Relaxed structures from a DFT study of S on Ru's site at the I2 stacking fault on (0001) in Ru (P63/mmc)

They can include metastable forms and reference structures, such as a clean host or a free molecule. Learned potentials proposed many of the starting structures, and made any amorphous part.

A guest at one site (Ru143S), relaxed in r2SCAN:
144
Lattice="8.1128 -4.6839 0 0 9.3679 0 -1.3521 -0.7807 25.6536" pbc="T T T"
S 7.75 4.475 0.196
Ru 6.742 -3.884 2.105
Ru 2.712 -1.555 2.084
Ru 5.409 -1.564 2.096
Ru 1.356 0.783 2.083
Ru 4.056 0.788 2.09
Ru 6.758 0.773 2.095
Ru 0.01 3.126 2.084
Ru 2.71 3.119 2.09
Ru 5.404 3.12 2.102
Ru 1.349 5.466 2.096
Ru 4.049 5.466 2.095
Ru 0.007 7.781 2.105
Ru 4.06 -2.338 4.223
Ru 6.767 -2.331 4.235
Ru 0.006 0.003 4.211
Ru 2.704 0.001 4.215
Ru 5.41 -0.001 4.226
Ru 1.353 2.341 4.215
Ru 4.06 2.344 4.225
Ru 6.76 2.341 4.232
Ru 0.006 4.685 4.223
Ru 2.704 4.686 4.226
Ru 5.407 4.684 4.232
Ru 1.364 7.026 4.235
Ru 6.763 -3.901 6.362
Ru 2.707 -1.557 6.359
Ru 5.408 -1.558 6.363
Ru 1.353 0.781 6.363
Ru 4.056 0.78 6.359
Ru 6.762 0.78 6.363
Ru 0.005 3.122 6.359
Ru 2.704 3.123 6.359
Ru 5.41 3.124 6.361
Ru 1.355 5.463 6.363
Ru 4.057 5.466 6.363
Ru 0.003 7.807 6.362
Ru 4.059 -2.34 8.474
Ru 6.764 -2.339 8.476
Ru 0.003 0.002 8.468
Ru 2.708 0.002 8.474
Ru 5.411 0.002 8.472
Ru 1.356 2.344 8.474
Ru 4.061 2.345 8.473
Ru 6.764 2.345 8.473
Ru 0.003 4.685 8.474
Ru 2.707 4.685 8.472
Ru 5.413 4.686 8.473
Ru 1.357 7.028 8.476
Ru 6.755 -3.904 10.605
Ru 2.696 -1.565 10.605
Ru 5.404 -1.564 10.605
Ru 1.347 0.778 10.61
Ru 4.052 0.779 10.604
Ru 6.756 0.779 10.607
Ru -0.008 3.118 10.605
Ru 2.7 3.12 10.604
Ru 5.4 3.118 10.605
Ru 1.347 5.462 10.605
Ru 4.053 5.462 10.607
Ru -0.004 7.802 10.605
Ru 5.419 -3.114 12.833
Ru 1.365 -0.773 12.833
Ru 4.072 -0.771 12.836
Ru 6.774 -0.77 12.834
Ru 0.013 1.569 12.833
Ru 2.713 1.567 12.831
Ru 5.423 1.568 12.834
Ru 1.368 3.912 12.836
Ru 4.069 3.912 12.834
Ru 6.778 3.913 12.844
Ru 0.012 6.25 12.833
Ru 2.72 6.251 12.834
Ru 4.061 -2.339 14.966
Ru 6.766 -2.339 14.968
Ru 0.004 0.002 14.965
Ru 2.709 0.003 14.967
Ru 5.413 0.003 14.966
Ru 1.357 2.345 14.967
Ru 4.062 2.345 14.967
Ru 6.765 2.345 14.964
Ru 0.005 4.686 14.966
Ru 2.71 4.687 14.966
Ru 5.414 4.687 14.964
Ru 1.357 7.029 14.968
Ru 5.416 -3.118 17.075
Ru 1.358 -0.777 17.075
Ru 4.064 -0.777 17.079
Ru 6.767 -0.778 17.078
Ru 0.007 1.565 17.075
Ru 2.714 1.567 17.077
Ru 5.416 1.566 17.076
Ru 1.359 3.908 17.079
Ru 4.064 3.907 17.076
Ru 6.768 3.908 17.089
Ru 0.008 6.25 17.075
Ru 2.71 6.25 17.078
Ru 4.062 -2.339 19.213
Ru 6.766 -2.341 19.225
Ru 0.005 0.003 19.217
Ru 2.71 0.003 19.213
Ru 5.414 0.003 19.214
Ru 1.358 2.345 19.213
Ru 4.066 2.348 19.225
Ru 6.767 2.345 19.216
Ru 0.005 4.687 19.213
Ru 2.71 4.687 19.214
Ru 5.414 4.688 19.216
Ru 1.355 7.03 19.225
Ru 1.362 -0.776 21.345
Ru 4.063 -0.779 21.344
Ru 0.009 1.567 21.345
Ru 2.713 1.566 21.349
Ru 5.418 1.565 21.35
Ru 1.357 3.908 21.344
Ru 4.064 3.91 21.35
Ru 5.416 -3.12 21.352
Ru 6.77 -0.777 21.351
Ru 6.771 3.91 21.366
Ru 0.006 6.25 21.352
Ru 2.712 6.251 21.351
Ru 4.059 -2.337 23.471
Ru 6.771 -2.345 23.479
Ru 0.011 0.007 23.455
Ru 2.715 0.008 23.471
Ru 5.409 -0.004 23.474
Ru 1.365 2.347 23.471
Ru 4.068 2.349 23.466
Ru 6.781 2.359 23.466
Ru 0.006 4.684 23.471
Ru 2.701 4.686 23.474
Ru 5.433 4.693 23.466
Ru 1.355 7.037 23.479
Ru 2.721 -3.122 25.607
Ru 5.411 -3.062 25.605
Ru 1.384 -0.774 25.6
Ru 4.04 -0.801 25.61
Ru 5.391 1.535 25.606
Ru 0.022 1.586 25.6
Ru 2.713 1.566 25.606
Ru -1.344 3.917 25.607
Ru 1.326 3.899 25.61
Ru 4.024 3.901 25.606
Ru 0.054 6.217 25.605

A guest at one site (Ru143S), relaxed in r2SCAN:
144
Lattice="8.1128 -4.6839 0 0 9.3679 0 -1.3521 -0.7807 25.6536" pbc="T T T"
Ru 6.736 -3.888 2.083
Ru 2.72 -1.582 2.073
Ru 5.412 -1.557 2.082
Ru 4.103 0.796 2.071
Ru 6.758 0.769 2.085
Ru -0.01 3.146 2.073
Ru 5.422 3.13 2.082
Ru 2.741 3.155 2.071
Ru 1.358 5.465 2.082
Ru 4.045 5.468 2.085
Ru 0.001 7.777 2.083
S 1.139 0.658 2.461
Ru 4.06 -2.341 4.225
Ru 6.758 -2.333 4.223
Ru 2.717 -0.008 4.218
Ru 5.4 -0.008 4.227
Ru 4.061 2.344 4.213
Ru 6.755 2.337 4.23
Ru 1.352 2.356 4.218
Ru 0.002 4.686 4.225
Ru 2.693 4.681 4.227
Ru 5.401 4.682 4.23
Ru 1.359 7.019 4.223
Ru -0.064 -0.037 4.282
Ru 6.742 -3.897 6.384
Ru 2.695 -1.563 6.364
Ru 5.403 -1.564 6.364
Ru 1.348 0.778 6.36
Ru 4.05 0.783 6.361
Ru 6.752 0.775 6.366
Ru -0.006 3.116 6.364
Ru 2.703 3.116 6.361
Ru 5.401 3.118 6.366
Ru 1.347 5.461 6.364
Ru 4.047 5.46 6.366
Ru -0.004 7.787 6.384
Ru 4.052 -2.344 8.475
Ru 6.757 -2.34 8.48
Ru -0.005 -0.003 8.477
Ru 2.702 -0.002 8.477
Ru 5.402 -0.002 8.474
Ru 1.349 2.341 8.477
Ru 4.051 2.339 8.474
Ru 6.753 2.338 8.478
Ru -0.004 4.681 8.475
Ru 2.699 4.679 8.474
Ru 5.401 4.68 8.478
Ru 1.352 7.022 8.48
Ru 6.751 -3.914 10.609
Ru 2.69 -1.567 10.61
Ru 5.394 -1.565 10.609
Ru 1.336 0.771 10.597
Ru 4.045 0.771 10.609
Ru 6.748 0.772 10.604
Ru -0.012 3.114 10.61
Ru 2.69 3.118 10.609
Ru 5.396 3.115 10.615
Ru 1.342 5.454 10.609
Ru 4.043 5.458 10.604
Ru -0.014 7.803 10.609
Ru 5.415 -3.118 12.84
Ru 1.362 -0.78 12.835
Ru 4.062 -0.778 12.834
Ru 6.768 -0.779 12.837
Ru 0.006 1.57 12.835
Ru 2.71 1.565 12.839
Ru 5.413 1.568 12.835
Ru 1.357 3.907 12.834
Ru 4.065 3.903 12.835
Ru 6.765 3.906 12.832
Ru 0.007 6.248 12.84
Ru 2.709 6.25 12.837
Ru 4.055 -2.343 14.968
Ru 6.76 -2.344 14.967
Ru -0.002 -0.001 14.971
Ru 2.702 -0.001 14.967
Ru 5.406 -0.002 14.969
Ru 1.35 2.34 14.967
Ru 4.053 2.34 14.967
Ru 6.76 2.34 14.967
Ru -0.002 4.683 14.968
Ru 2.702 4.682 14.969
Ru 5.407 4.684 14.967
Ru 1.35 7.026 14.967
Ru 5.41 -3.123 17.081
Ru 1.352 -0.78 17.077
Ru 4.057 -0.779 17.078
Ru 6.76 -0.78 17.079
Ru 0.001 1.561 17.077
Ru 2.705 1.562 17.082
Ru 5.41 1.561 17.079
Ru 1.354 3.903 17.078
Ru 4.057 3.905 17.079
Ru 6.762 3.904 17.075
Ru 0.001 6.246 17.081
Ru 2.705 6.245 17.079
Ru 4.057 -2.342 19.215
Ru 6.76 -2.343 19.212
Ru 0 0 19.229
Ru 2.703 0 19.213
Ru 5.409 0 19.219
Ru 1.352 2.341 19.213
Ru 4.055 2.341 19.215
Ru 6.761 2.343 19.213
Ru 0 4.685 19.215
Ru 2.705 4.684 19.219
Ru 5.41 4.683 19.213
Ru 1.351 7.025 19.212
Ru 1.357 -0.778 21.347
Ru 4.061 -0.778 21.346
Ru 6.764 -0.778 21.346
Ru 0.004 1.564 21.347
Ru 5.412 1.563 21.346
Ru 1.357 3.906 21.346
Ru 4.059 3.905 21.346
Ru 6.765 3.905 21.348
Ru 2.708 6.247 21.346
Ru 5.414 -3.122 21.357
Ru 2.707 1.563 21.359
Ru 0.003 6.249 21.357
Ru 4.063 -2.34 23.477
Ru 6.766 -2.34 23.471
Ru 0.007 0.004 23.49
Ru 2.709 0 23.478
Ru 5.412 0.003 23.475
Ru 1.355 2.346 23.478
Ru 4.061 2.345 23.48
Ru 6.765 2.346 23.477
Ru 0.005 4.689 23.477
Ru 2.709 4.685 23.475
Ru 5.414 4.686 23.477
Ru 1.357 7.029 23.471
Ru 2.721 -3.121 25.599
Ru 5.427 -3.12 25.605
Ru -1.334 -0.77 25.578
Ru 1.363 -0.762 25.581
Ru 4.07 -0.781 25.598
Ru 0.021 1.561 25.581
Ru 2.71 1.564 25.609
Ru 5.416 1.563 25.603
Ru -1.342 3.916 25.599
Ru 1.359 3.916 25.598
Ru 4.061 3.909 25.603
Ru 0.012 6.26 25.605

A guest at one site (Ru143S), relaxed in r2SCAN:
144
Lattice="8.1128 -4.6839 0 0 9.3679 0 -1.3521 -0.7807 25.6536" pbc="T T T"
Ru 6.76 -3.905 2.082
Ru 2.702 -1.561 2.086
Ru 5.407 -1.564 2.084
Ru 1.35 0.778 2.105
Ru 4.056 0.778 2.084
Ru 6.763 0.779 2.078
Ru 0 3.119 2.086
Ru 2.703 3.122 2.084
Ru 5.407 3.121 2.082
Ru 1.35 5.463 2.084
Ru 4.057 5.466 2.078
Ru 0 7.805 2.082
Ru 4.062 -2.342 4.209
Ru 6.761 -2.349 4.218
Ru -0.01 -0.007 4.197
Ru 2.695 -0.005 4.223
Ru 5.423 0 4.211
Ru 1.344 2.334 4.223
Ru 4.061 2.344 4.201
Ru 6.758 2.343 4.212
Ru 0.004 4.687 4.209
Ru 2.713 4.695 4.211
Ru 5.409 4.68 4.212
Ru 1.347 7.028 4.218
Ru 6.743 -3.91 6.355
Ru 2.709 -1.624 6.356
Ru 5.402 -1.558 6.357
Ru 4.112 0.787 6.356
Ru 6.803 0.789 6.359
S 1.772 1.022 6.378
Ru 5.409 3.122 6.36
Ru -0.051 3.157 6.356
Ru 2.738 3.166 6.356
Ru 1.353 5.456 6.357
Ru 4.086 5.495 6.359
Ru -0.013 7.793 6.355
Ru 6.761 -2.35 8.47
Ru 4.062 -2.341 8.48
Ru -0.004 -0.003 8.487
Ru 2.693 -0.004 8.466
Ru 5.423 -0.001 8.477
Ru 1.344 2.333 8.466
Ru 4.059 2.343 8.489
Ru 6.758 2.341 8.477
Ru 0.004 4.687 8.48
Ru 2.712 4.696 8.477
Ru 5.408 4.681 8.477
Ru 1.346 7.028 8.47
Ru 6.75 -3.922 10.607
Ru 2.708 -1.561 10.609
Ru 5.395 -1.565 10.601
Ru 1.335 0.77 10.578
Ru 4.057 0.759 10.61
Ru 6.75 0.77 10.61
Ru 0.003 3.125 10.609
Ru 2.687 3.132 10.61
Ru 5.405 3.12 10.606
Ru 1.343 5.453 10.601
Ru 4.043 5.459 10.61
Ru -0.021 7.806 10.607
Ru 5.423 -3.119 12.836
Ru 1.36 -0.785 12.838
Ru 4.061 -0.778 12.829
Ru 6.772 -0.783 12.835
Ru 0.001 1.568 12.838
Ru 2.72 1.569 12.839
Ru 5.408 1.565 12.83
Ru 1.358 3.904 12.829
Ru 4.06 3.899 12.83
Ru 6.769 3.907 12.832
Ru 0.011 6.254 12.836
Ru 2.708 6.255 12.835
Ru 4.054 -2.345 14.968
Ru 6.758 -2.345 14.967
Ru -0.001 -0.002 14.968
Ru 2.701 -0.002 14.964
Ru 5.406 -0.003 14.969
Ru 1.349 2.339 14.964
Ru 4.053 2.339 14.965
Ru 6.757 2.338 14.969
Ru -0.003 4.681 14.968
Ru 2.702 4.682 14.969
Ru 5.404 4.681 14.969
Ru 1.349 7.024 14.967
Ru 5.407 -3.126 17.081
Ru 1.351 -0.781 17.08
Ru 4.055 -0.782 17.078
Ru 6.758 -0.782 17.079
Ru 0 1.559 17.08
Ru 2.702 1.559 17.08
Ru 5.407 1.558 17.079
Ru 1.351 3.901 17.078
Ru 4.054 3.902 17.079
Ru 6.76 3.902 17.078
Ru -0.003 6.243 17.081
Ru 2.702 6.242 17.079
Ru 4.052 -2.345 19.218
Ru 6.756 -2.345 19.216
Ru -0.006 -0.004 19.223
Ru 2.7 -0.003 19.218
Ru 5.403 -0.005 19.22
Ru 1.348 2.338 19.218
Ru 4.052 2.338 19.215
Ru 6.756 2.339 19.218
Ru -0.004 4.68 19.218
Ru 2.698 4.68 19.22
Ru 5.405 4.68 19.218
Ru 1.348 7.022 19.216
Ru 6.759 3.901 21.35
Ru 5.405 -3.125 21.352
Ru 1.349 -0.783 21.351
Ru 4.053 -0.783 21.352
Ru 6.757 -0.784 21.351
Ru -0.003 1.559 21.351
Ru 2.702 1.559 21.352
Ru 5.405 1.558 21.352
Ru 1.349 3.9 21.352
Ru 4.053 3.9 21.352
Ru -0.003 6.241 21.352
Ru 2.701 6.242 21.351
Ru 4.053 -2.345 23.48
Ru 6.756 -2.347 23.476
Ru -0.003 -0.003 23.489
Ru 2.699 -0.003 23.478
Ru 5.405 -0.003 23.482
Ru 1.348 2.338 23.478
Ru 4.05 2.337 23.479
Ru 6.757 2.34 23.477
Ru -0.004 4.681 23.48
Ru 2.701 4.681 23.482
Ru 5.406 4.68 23.477
Ru 1.347 7.023 23.476
Ru 5.41 -3.124 25.614
Ru 1.35 -0.783 25.611
Ru 4.055 -0.782 25.607
Ru 6.76 -0.783 25.606
Ru -0.002 1.56 25.611
Ru 2.702 1.559 25.614
Ru 5.408 1.56 25.607
Ru 1.351 3.901 25.607
Ru 4.056 3.902 25.607
Ru 6.762 3.903 25.608
Ru 0 6.246 25.614
Ru 2.703 6.244 25.606

A guest at one site (Ru143S), relaxed in r2SCAN:
144
Lattice="8.1128 -4.6839 0 0 9.3679 0 -1.3521 -0.7807 25.6536" pbc="T T T"
Ru 6.758 -3.906 2.082
Ru 2.7 -1.56 2.09
Ru 5.406 -1.562 2.079
Ru 1.351 0.78 2.082
Ru 4.055 0.781 2.078
Ru 6.759 0.779 2.078
Ru 0 3.118 2.09
Ru 2.704 3.122 2.078
Ru 5.409 3.123 2.093
Ru 1.35 5.462 2.079
Ru 4.054 5.464 2.078
Ru -0.003 7.805 2.082
Ru 4.053 -2.342 4.218
Ru 6.758 -2.341 4.207
Ru -0.004 -0.003 4.231
Ru 2.703 0 4.213
Ru 5.406 0 4.213
Ru 1.352 2.341 4.213
Ru 4.055 2.341 4.219
Ru 6.76 2.337 4.215
Ru -0.002 4.681 4.218
Ru 2.704 4.682 4.213
Ru 5.404 4.686 4.215
Ru 1.351 7.023 4.207
Ru 6.756 -3.922 6.322
Ru 2.687 -1.562 6.346
Ru 5.399 -1.561 6.348
Ru 1.336 0.771 6.32
Ru 4.055 0.774 6.35
Ru 6.757 0.77 6.346
Ru -0.009 3.108 6.346
Ru 2.697 3.125 6.35
Ru 1.348 5.456 6.348
Ru 4.045 5.467 6.346
Ru -0.018 7.812 6.322
Ru 5.406 3.121 6.352
Ru 4.056 -2.342 8.461
Ru 6.758 -2.337 8.462
Ru 2.724 -0.015 8.473
Ru 5.425 -0.001 8.469
Ru 4.046 2.336 8.46
Ru 6.732 2.323 8.459
Ru 1.349 2.366 8.473
Ru 0 4.684 8.461
Ru 2.712 4.698 8.469
Ru 5.378 4.669 8.459
Ru 1.356 7.021 8.462
S 0.229 0.132 8.852
Ru 6.71 -3.888 10.637
Ru 2.696 -1.578 10.602
Ru 5.397 -1.57 10.602
Ru 4.056 0.789 10.61
Ru 6.776 0.78 10.607
Ru -0.019 3.123 10.602
Ru 2.711 3.118 10.61
Ru 5.4 3.118 10.587
Ru 1.339 5.459 10.602
Ru 4.063 5.478 10.607
Ru -0.012 7.755 10.637
Ru 1.425 0.823 10.686
Ru 5.438 -3.116 12.811
Ru 1.358 -0.768 12.84
Ru 4.083 -0.765 12.839
Ru 6.771 -0.766 12.84
Ru 0.014 1.56 12.84
Ru 2.744 1.584 12.849
Ru 5.426 1.562 12.841
Ru 1.379 3.918 12.839
Ru 4.065 3.918 12.841
Ru 6.788 3.919 12.83
Ru 2.722 6.247 12.84
Ru 0.021 6.268 12.811
Ru 4.061 -2.337 14.969
Ru 6.763 -2.338 14.972
Ru 0.005 0.003 14.971
Ru 2.713 0.003 14.971
Ru 5.416 0.002 14.967
Ru 1.36 2.348 14.971
Ru 4.068 2.349 14.976
Ru 6.77 2.346 14.969
Ru 0.007 4.685 14.969
Ru 2.71 4.689 14.967
Ru 5.417 4.69 14.969
Ru 1.357 7.026 14.972
Ru 5.415 -3.118 17.077
Ru 1.359 -0.778 17.08
Ru 4.062 -0.778 17.086
Ru 6.767 -0.776 17.086
Ru 0.006 1.566 17.08
Ru 2.71 1.565 17.077
Ru 5.417 1.564 17.083
Ru 1.357 3.907 17.086
Ru 4.063 3.909 17.083
Ru 6.764 3.905 17.081
Ru 0.007 6.248 17.077
Ru 2.712 6.248 17.086
Ru 4.058 -2.34 19.22
Ru 6.762 -2.343 19.221
Ru 0 0 19.216
Ru 2.706 0.002 19.218
Ru 5.41 0 19.214
Ru 1.355 2.342 19.218
Ru 4.059 2.344 19.22
Ru 6.763 2.344 19.22
Ru 0.002 4.685 19.22
Ru 2.705 4.685 19.214
Ru 5.411 4.685 19.22
Ru 1.352 7.028 19.221
Ru 5.41 -3.12 21.35
Ru 2.706 1.562 21.349
Ru 0.002 6.245 21.35
Ru 1.355 -0.78 21.351
Ru 4.059 -0.779 21.353
Ru 6.762 -0.78 21.352
Ru 0.002 1.563 21.351
Ru 5.41 1.562 21.351
Ru 1.355 3.905 21.353
Ru 4.058 3.904 21.351
Ru 6.763 3.905 21.36
Ru 2.705 6.246 21.352
Ru 4.056 -2.342 23.481
Ru 6.759 -2.343 23.481
Ru -0.001 -0.001 23.474
Ru 2.704 0 23.48
Ru 5.408 -0.001 23.477
Ru 1.352 2.342 23.48
Ru 4.056 2.342 23.481
Ru 6.76 2.342 23.477
Ru 0 4.683 23.481
Ru 2.703 4.684 23.477
Ru 5.409 4.684 23.477
Ru 1.351 7.025 23.481
Ru 5.411 -3.121 25.603
Ru -1.351 -0.78 25.617
Ru 1.352 -0.78 25.603
Ru 4.057 -0.78 25.609
Ru 6.762 -0.781 25.607
Ru 0.001 1.561 25.603
Ru 2.707 1.563 25.606
Ru 5.41 1.563 25.603
Ru 1.353 3.904 25.609
Ru 4.058 3.904 25.603
Ru 0.002 6.246 25.603
Ru 2.704 6.246 25.607

A guest at one site (Ru143S), relaxed in r2SCAN:
144
Lattice="8.1128 -4.6839 0 0 9.3679 0 -1.3521 -0.7807 25.6536" pbc="T T T"
Ru 6.763 -3.903 2.087
Ru 2.706 -1.561 2.085
Ru 5.412 -1.562 2.087
Ru 1.352 0.782 2.096
Ru 4.057 0.782 2.087
Ru 6.762 0.781 2.089
Ru 0.001 3.123 2.086
Ru 2.705 3.123 2.085
Ru 5.408 3.123 2.085
Ru 1.353 5.467 2.087
Ru 4.058 5.465 2.089
Ru 0.002 7.809 2.085
Ru 4.061 -2.34 4.22
Ru 6.765 -2.341 4.228
Ru 0.005 -0.001 4.22
Ru 2.708 0.002 4.218
Ru 5.411 0.001 4.218
Ru 1.359 2.343 4.222
Ru 4.06 2.341 4.228
Ru 6.763 2.343 4.218
Ru 0.004 4.687 4.219
Ru 2.708 4.686 4.217
Ru 5.411 4.684 4.219
Ru 1.358 7.027 4.226
Ru 0.004 3.123 6.349
Ru 6.765 -3.907 6.352
Ru 2.704 -1.558 6.358
Ru 5.414 -1.564 6.358
Ru 1.357 0.779 6.361
Ru 4.054 0.779 6.362
Ru 6.763 0.785 6.353
Ru 2.704 3.122 6.355
Ru 5.405 3.12 6.359
Ru 1.353 5.47 6.361
Ru 4.055 5.462 6.353
Ru 0.003 7.81 6.353
Ru 4.061 -2.343 8.461
Ru 6.764 -2.341 8.465
Ru 0.009 -0.002 8.482
Ru 2.715 -0.005 8.467
Ru 5.414 -0.001 8.461
Ru 1.356 2.341 8.478
Ru 4.05 2.335 8.481
Ru 6.762 2.349 8.459
Ru -0.004 4.691 8.462
Ru 2.702 4.684 8.46
Ru 5.403 4.687 8.462
Ru 1.357 7.039 8.483
S 0.924 1.042 10.519
Ru 6.673 -3.917 10.623
Ru 2.75 -1.622 10.614
Ru 5.393 -1.562 10.596
Ru 4.117 0.756 10.614
Ru 6.709 0.821 10.594
Ru 5.401 3.117 10.599
Ru -0.043 3.197 10.624
Ru 2.743 3.191 10.623
Ru 1.347 5.461 10.599
Ru 3.992 5.469 10.595
Ru -0.05 7.72 10.623
Ru 5.433 -3.111 12.842
Ru 4.04 -0.765 12.814
Ru 6.767 -0.793 12.839
Ru 5.407 1.575 12.838
Ru 1.368 3.888 12.832
Ru 4.068 3.894 12.835
Ru 6.789 3.908 12.832
Ru 0.022 6.254 12.838
Ru 2.7 6.251 12.837
Ru 1.362 -0.831 12.858
Ru -0.021 1.583 12.865
Ru 2.757 1.589 12.859
Ru 4.046 2.338 14.948
Ru 1.349 7.035 14.948
Ru 4.054 -2.34 14.973
Ru 6.759 -2.342 14.954
Ru 0.002 -0.001 14.972
Ru 2.701 0.001 14.973
Ru 5.405 0 14.974
Ru 1.355 2.34 14.973
Ru 6.758 2.34 14.974
Ru -0.003 4.682 14.972
Ru 2.703 4.686 14.974
Ru 5.407 4.687 14.973
Ru 5.408 -3.119 17.082
Ru 1.35 -0.779 17.092
Ru 4.054 -0.779 17.077
Ru 6.758 -0.78 17.082
Ru -0.001 1.561 17.087
Ru 2.701 1.562 17.093
Ru 5.406 1.564 17.081
Ru 1.351 3.904 17.078
Ru 4.056 3.904 17.08
Ru 6.761 3.905 17.077
Ru 0.001 6.246 17.081
Ru 2.701 6.247 17.08
Ru 4.054 -2.343 19.222
Ru 6.756 -2.342 19.217
Ru -0.006 -0.001 19.224
Ru 2.703 -0.002 19.223
Ru 5.406 -0.001 19.224
Ru 1.348 2.343 19.222
Ru 4.053 2.342 19.215
Ru 6.756 2.342 19.221
Ru -0.004 4.685 19.221
Ru 2.7 4.685 19.222
Ru 5.405 4.683 19.221
Ru 1.348 7.024 19.217
Ru 4.055 -0.781 21.348
Ru 1.351 3.904 21.349
Ru 5.407 -3.122 21.357
Ru 1.351 -0.781 21.356
Ru 6.759 -0.781 21.354
Ru -0.002 1.563 21.356
Ru 2.703 1.562 21.358
Ru 5.406 1.561 21.354
Ru 4.054 3.903 21.353
Ru 6.759 3.904 21.351
Ru -0.001 6.246 21.355
Ru 2.702 6.245 21.354
Ru 4.054 -2.342 23.484
Ru 6.757 -2.342 23.48
Ru -0.003 -0.001 23.482
Ru 2.703 -0.001 23.483
Ru 5.405 -0.001 23.486
Ru 1.35 2.342 23.483
Ru 4.054 2.341 23.479
Ru 6.758 2.342 23.482
Ru -0.001 4.684 23.484
Ru 2.701 4.683 23.486
Ru 5.406 4.684 23.483
Ru 1.35 7.025 23.48
Ru 5.411 -3.122 25.612
Ru -1.349 -0.778 25.607
Ru 1.353 -0.779 25.61
Ru 4.058 -0.779 25.612
Ru 6.762 -0.78 25.612
Ru 0.001 1.562 25.61
Ru 2.706 1.563 25.614
Ru 5.411 1.563 25.612
Ru 1.354 3.905 25.61
Ru 4.059 3.905 25.612
Ru 0.001 6.247 25.613
Ru 2.705 6.246 25.613
